We ran r2SCAN ΔSCF on r2SCAN+rVV10 geometries on a surface In atom (bonded to 4 O, and to Cl of the adsorbate; 1.1 Å below the adsorbate-free surface's top heavy atom) beside intact adsorbed GaCl3 on clean amorphous InGaZnO4 (areal coverage of 0.86 per square nanometer) (remark: its lab check passed, but had no case like this; one small patch, and a learned potential made the glass; partly dissociated, with a bond stretched by over 18%) and found that its core-level In 3d5/2 binding-energy shift (relative to the substrate's own line) is 0.09 eV, its initial-state part of the In 3d5/2 shift (relative to the substrate's own line) is -0.03 eV and its final-state (screening) part of the In 3d5/2 shift (relative to the substrate's own line) is 0.12 eV.